Calculated properties

## trigonal Pt₃TeS₃Se₂ (space group P3m1, #156)
rev-vdW-DF2 results
density of states N(E) averaged over approximately E_F ± 0.2 eV: 0.290 states/eV per atom

## orthorhombic Ta₂IrCo₃Ni₂ (space group Cmmm, #65)
MACE-MPA-0 (machine-learned potential) results
remark: without LO-TO splitting
top zone-centre optical mode: 263 cm⁻¹

## tetragonal Sc₂WMo (space group P4mm, #99)
MACE-MPA-0 (machine-learned potential) results
bulk modulus B_0: 92 GPa

## tetragonal VNi (space group I4₁/amd, #141)
MS-B86bl results
remark: doubtful: it includes the strain energy of another functional's geometry
energy per atom referenced to the CsCl-type structure: -59.41 meV per atom

## Mo (space group Im-3m), +2.4% uniaxial strain along [001]
DFT-PBEsol results
remark: doubtful
E_strained − E_unstrained: 11.35 meV per atom

## bulk Janus 2H-MoSSe
r2SCAN+rVV10 results
remark: doubtful: it includes the strain energy of another functional's geometry
heat of formation: -0.90 eV/atom

## orthorhombic Sc₂InGaN₄ (space group Amm2, #38)
mBJ results
calculated band-gap energy: 2.67 eV

## triclinic CsNbI₅Cl (space group P1, #1), at the lattice parameters of RbNbI₅Cl
M05-2X results
calculated E_g^dir: 3.827 eV